Simulation summary

[r²SCAN+rVV10] bare amorphous HfO2 surface, etch step CF4(g) → CF3 (on 1 O) + F (on 1 Hf) (CF4 breaking its C-F bond), 1.19 nm² cell (remark: not checked against measurements; one patch of a glass that a learned potential made): activation barrier (from the adsorbed state) = 1.66 eV, transition-state energy (relative to the separated reactants) = 1.16 eV, reverse barrier = 3.34 eV, overall barrier (largest rise from any state to a later one) = 1.66 eV
[r²SCAN+rVV10] amorphous Al2O3 with 7.2 OH/nm², reaction GeH4 → GeH3* + H* (with the H going to the surface's O), 1.11 nm² cell (remark: this method missed its lab check on barriers; includes a surface proton's move; one patch of a glass that a learned potential made; the slab has a lower form): activation barrier (from the adsorbed state) = 1.58 eV